Simulation summary

Cu2La (space group #191) was studied in DFT-r2SCAN, where its La root mean square displacement (1D RMSD) at 0 K equals 0.040 Å and its Cu root mean square displacement (1D RMSD) at 0 K equals 0.050 Å.
Within DFT-r2SCAN, Fe6GeSi (space group P4/mmm) is found to have a Fe root mean square displacement (1D RMSD) at 0 K of 0.040 Å, a Ge root mean square displacement (1D RMSD) at 0 K of 0.038 Å and a Si root mean square displacement (1D RMSD) at 0 K of 0.048 Å.
SnSbSe3 (space group #11) was studied in r2SCAN+rVV10, where its Sn root mean square displacement (1D RMSD) at 0 K equals 0.044 Å, its Sb root mean square displacement (1D RMSD) at 0 K equals 0.043 Å and its Se root mean square displacement (1D RMSD) at 0 K equals 0.048 Å.
IrRuO4 (space group #65) was studied in DFT-r2SCAN, where its Ru root mean square displacement (1D RMSD) at 0 K equals 0.027 Å, its Ir root mean square displacement (1D RMSD) at 0 K equals 0.023 Å and its O root mean square displacement (1D RMSD) at 0 K equals 0.048 Å.
AgScPo2 (space group #164) was studied in r2SCAN+rVV10, where its Sc root mean square displacement (1D RMSD) at 0 K equals 0.053 Å, its Ag root mean square displacement (1D RMSD) at 0 K equals 0.054 Å and its Po root mean square displacement (1D RMSD) at 0 K equals 0.036 Å.
alpha-Co2P2O7 was studied in r2SCAN+U, where its Co root mean square displacement (1D RMSD) at 0 K equals 0.042 Å, its P root mean square displacement (1D RMSD) at 0 K equals 0.039 Å and its O root mean square displacement (1D RMSD) at 0 K equals 0.057 Å.
Within DFT-r2SCAN, Ta2Ni21B6 (space group Fm-3m) is found to have a Ta root mean square displacement (1D RMSD) at 0 K of 0.030 Å, a Ni root mean square displacement (1D RMSD) at 0 K of 0.039 Å and a B root mean square displacement (1D RMSD) at 0 K of 0.058 Å.
Within r2SCAN+rVV10, In7Te10 (space group #155) is found to have an In root mean square displacement (1D RMSD) at 0 K of 0.045 Å and a Te root mean square displacement (1D RMSD) at 0 K of 0.045 Å.
BaGe6N8 (space group #44) was studied in DFT-r2SCAN, where its Ba root mean square displacement (1D RMSD) at 0 K equals 0.042 Å, its Ge root mean square displacement (1D RMSD) at 0 K equals 0.034 Å and its N root mean square displacement (1D RMSD) at 0 K equals 0.055 Å.
Ru2MgO6 (space group #162) was studied in DFT-r2SCAN, where its Mg root mean square displacement (1D RMSD) at 0 K equals 0.054 Å, its Ru root mean square displacement (1D RMSD) at 0 K equals 0.033 Å and its O root mean square displacement (1D RMSD) at 0 K equals 0.054 Å.
Within DFT-r2SCAN, AlRhY4 (space group #216) is found to have an Y root mean square displacement (1D RMSD) at 0 K of 0.042 Å, a Rh root mean square displacement (1D RMSD) at 0 K of 0.042 Å and an Al root mean square displacement (1D RMSD) at 0 K of 0.059 Å.
ZnMn2O4 (space group I41/amd) was studied in r2SCAN+U, where its Zn root mean square displacement (1D RMSD) at 0 K equals 0.041 Å, its Mn root mean square displacement (1D RMSD) at 0 K equals 0.038 Å and its O root mean square displacement (1D RMSD) at 0 K equals 0.053 Å.
Within DFT-r2SCAN, monoclinic ZrO2 (space group #14) is found to have a Zr root mean square displacement (1D RMSD) at 0 K of 0.031 Å and an O root mean square displacement (1D RMSD) at 0 K of 0.054 Å.
Within r2SCAN+rVV10, AcCl3 (space group #176) is found to have an Ac root mean square displacement (1D RMSD) at 0 K of 0.033 Å and a Cl root mean square displacement (1D RMSD) at 0 K of 0.056 Å.
Ga2Sr5N4 (space group #64) was studied in DFT-r2SCAN, where its Sr root mean square displacement (1D RMSD) at 0 K equals 0.043 Å, its Ga root mean square displacement (1D RMSD) at 0 K equals 0.046 Å and its N root mean square displacement (1D RMSD) at 0 K equals 0.061 Å.
Eu2PI (space group #166) was studied in r2SCAN+rVV10, where its Eu root mean square displacement (1D RMSD) at 0 K equals 0.038 Å, its P root mean square displacement (1D RMSD) at 0 K equals 0.053 Å and its I root mean square displacement (1D RMSD) at 0 K equals 0.043 Å.
NiScSi (space group #62) was studied in DFT-r2SCAN, where its Sc root mean square displacement (1D RMSD) at 0 K equals 0.044 Å, its Ni root mean square displacement (1D RMSD) at 0 K equals 0.043 Å and its Si root mean square displacement (1D RMSD) at 0 K equals 0.048 Å.
MnS2C2N2 (space group #12) was studied in r2SCAN+rVV10, where its Mn root mean square displacement (1D RMSD) at 0 K equals 0.057 Å, its C root mean square displacement (1D RMSD) at 0 K equals 0.067 Å, its N root mean square displacement (1D RMSD) at 0 K equals 0.075 Å and its S root mean square displacement (1D RMSD) at 0 K equals 0.061 Å.
Within DFT-r2SCAN, Np2Se5 (space group #137) is found to have a Np root mean square displacement (1D RMSD) at 0 K of 0.033 Å and a Se root mean square displacement (1D RMSD) at 0 K of 0.043 Å.
Within DFT-r2SCAN, NbCu3Te2S2 (space group #35) is found to have a Cu root mean square displacement (1D RMSD) at 0 K of 0.050 Å, a Nb root mean square displacement (1D RMSD) at 0 K of 0.035 Å, a Te root mean square displacement (1D RMSD) at 0 K of 0.039 Å and a S root mean square displacement (1D RMSD) at 0 K of 0.051 Å.
LaRh2B2C (space group I4/mmm) was studied in DFT-r2SCAN, where its La root mean square displacement (1D RMSD) at 0 K equals 0.035 Å, its Rh root mean square displacement (1D RMSD) at 0 K equals 0.034 Å, its B root mean square displacement (1D RMSD) at 0 K equals 0.060 Å and its C root mean square displacement (1D RMSD) at 0 K equals 0.057 Å.
Within DFT-r2SCAN, Mg3B7O13F (space group #161) is found to have a Mg root mean square displacement (1D RMSD) at 0 K of 0.051 Å, a B root mean square displacement (1D RMSD) at 0 K of 0.048 Å, an O root mean square displacement (1D RMSD) at 0 K of 0.048 Å and a F root mean square displacement (1D RMSD) at 0 K of 0.061 Å.
Ga2Mg2Se5 (space group #164) was studied in r2SCAN+rVV10, where its Mg root mean square displacement (1D RMSD) at 0 K equals 0.061 Å, its Ga root mean square displacement (1D RMSD) at 0 K equals 0.044 Å and its Se root mean square displacement (1D RMSD) at 0 K equals 0.044 Å.
CaH2P2O7 (space group C2/c) was studied in DFT-r2SCAN, where its Ca root mean square displacement (1D RMSD) at 0 K equals 0.049 Å, its H root mean square displacement (1D RMSD) at 0 K equals 0.124 Å, its P root mean square displacement (1D RMSD) at 0 K equals 0.045 Å and its O root mean square displacement (1D RMSD) at 0 K equals 0.065 Å.